- CH<sub>3</sub>N(CH)CH<sub>3</sub> adsorbed on the ZrAl<sub>3</sub>(110) surface, D0₂₃ structure, Al-terminated: RPBE//rev-vdW-DF2 (remark: the same calculation in rev-vdW-DF2 missed its lab check) formation energy (against CH4(g), NH3(g) and H2(g)) 4.07 eV
- SiH2CH3 adsorbed on Si-terminated tetragonal WSi2(112) precovered with 8.0 Cl per nm², 1.24 nm² cell: rev-vdW-DF2 (remark: this method missed its lab check on clean surfaces; the surface itself rearranges; the layer rearranges into a higher form than its reference, and a lower one may exist; the layer has a lower arrangement that the search missed; may include a further rebuilding of the surface) formation energy (against CH4(g), SiH4(g) and H2(g)) 0.05 eV
- As-vacancy defect close to the HfO<sub>2</sub>-on-GaAs(001) interface (GaAs termination: Ga), 4.7 Å into the GaAs from interface 1, the upper cation-terminated (001) face of GaAs against HfO2, at a site bonded to 4 Ga, Fermi level at the VBM of GaAs, against grey As: r2SCAN (remark: one site in one model; the defect moves or rebonds away from this site; not converged with the cell's size; not checked against measurements) formation energy (charge -2) 5.00 eV
- near-interface V_O, amorphous Al<sub>2</sub>O<sub>3</sub> on 1L MoS<sub>2</sub>, Al<sub>2</sub>O<sub>3</sub> (amorphous), 1.5 Å in from interface 1, site with aluminum coordination 3, μ<sub>e</sub> at the valence band top of MoS<sub>2</sub> (monolayer), energy referred to O<sub>2</sub> molecules: HSE06+D3(BJ) (remark: one site in one model; a charge may be bound only by the small cell; not checked against measurements) formation energy (charge +1) 4.05 eV
- an O vacancy near the interface of HfO2 on GaN(0001), 3.0 Å into the amorphous HfO2 from interface 1, the Ga face, (0001), of GaN against HfO2, at a site bonded to 3 Hf, Fermi level at the VBM of GaN, against O2 molecules: HISS (remark: one site in one model; the defect moves or rebonds away from this site; a lower structure may be missing; not checked against measurements) formation energy (charge +2) -2.49 eV
- CH3O adsorbed on Ru(0001) precovered with 1.3 dmpd per nm², 1.59 nm² cell, dmpd: 2,4-dimethylpentadienyl: rev-vdW-DF2 (remark: this method missed its lab check on clean surfaces) formation energy (against CH4(g), H2O(g) and H2(g)) 0.49 eV
- Al(CH3CH(CH2)CH3)(acac) adsorbed on Al/Ru-terminated RuAl(110), acac: acetylacetonate: optB88-vdW//rev-vdW-DF2 (remark: the same calculation in rev-vdW-DF2 missed its lab check) formation energy (against Al(s), CH4(g), H2O(g) and H2(g)) 3.38 eV
- In vacancy near the interface of In<sub>0.5</sub>Ga<sub>0.5</sub>As strained in-plane to the InP(001) lattice, 5.1 Å into the In0.5Ga0.5As from interface 1, at a site bonded to 4 As, Fermi level at the VBM of In0.5Ga0.5As, against tetragonal In: r2SCAN (remark: one site in one model; the defect moves or rebonds away from this site; not checked against measurements) formation energy (charge +3) 3.48 eV, formation energy (charge +2) 3.50 eV, formation energy (charge 0) 3.60 eV
- Mo((CH3)3CN)(N(CH3)2)2 adsorbed on Si-terminated Mo5Si3(110): RPBE//rev-vdW-DF2 (remark: the same calculation in rev-vdW-DF2 missed its lab check) formation energy (against Mo(s), CH4(g), NH3(g) and H2(g)) 9.41 eV
- O vacancy in amorphous In–Sn–Zn–O with a cation ratio In:Sn:Zn of 1:1:1, averaged across sites, E<sub>F</sub> at the CBM, relative to half the O<sub>2</sub> energy: DD-PBE0 (remark: a learned potential made the glass; not checked against measurements) formation energy (charge +2) 3.11 eV
- O interstitial near the amorphous Al<sub>2</sub>O<sub>3</sub>/amorphous InGa<sub>3</sub>Zn<sub>2</sub>O<sub>8</sub> interface, 1.9 Å into the amorphous InGa3Zn2O8 from interface 1, bonded to 2 Ga + 1 Zn at charge +1, bonded to 1 Ga + 1 In + 1 Zn at charge -2, Fermi level at the VBM of amorphous InGa3Zn2O8, against O2 molecules: HSE06 (remark: one site in one model; the defect moves or rebonds away from this site; not checked against measurements) formation energy (charge +1) -0.67 eV, formation energy (charge 0) 0.96 eV
- O vacancy near the interface of monoclinic-phase ZrO<sub>2</sub>(001) on an amorphous SiO<sub>2</sub> layer, 6.2 Å into the amorphous SiO2 from interface 2, at a site bonded to 2 Si, Fermi level at the VBM of monoclinic ZrO2, against O2 molecules: HISS (remark: one site in one model; includes a wider rearrangement of the stack; not checked against measurements) formation energy (charge +1) 3.11 eV